[LDA] Sr4Zr3O10 member of the Ruddlesden-Popper homologous series, (001) film coherently strained by 0% in plane, P21/c, undistorted RP cell frame with a ≤ b (remark: the same calculation in PBEsol on the r2SCAN+rVV10 structure missed its lab check; the Ruddlesden-Popper cell can't hold tilts that may lower it): high-frequency dielectric constant along a = 4.46, ion-clamped dielectric constant along b = 4.46, high-frequency dielectric constant along c = 4.41